compound  space group  functional  formation energy [eV/atom]
cubic Tl2SnF6  Fm-3m  r²SCAN+U  -2.45
tetragonal KInSe2  I-42d  HSEsol  -1.00
Rb2HgF4  I4/mmm  HSE06  -2.25
MoRePt2  Pmm2  r²SCAN  -0.23
LiC6  P6/mmm  r²SCAN  -0.03
tetragonal YbCuAs2  P4/nmm  r²SCAN  -0.79
InGaTe2  R3m  r²SCAN  -0.44
rhombohedral PtF3  R-3  r²SCAN  -1.32
tetragonal K2CoFeO4  I-4  r²SCAN+U  -1.61
orthorhombic CdCoO3  Pnma  r²SCAN  -1.04
NaCuV2O6  I222  PBEsol  -2.00
trigonal Th2AsN2  P-3m1  r²SCAN  -1.69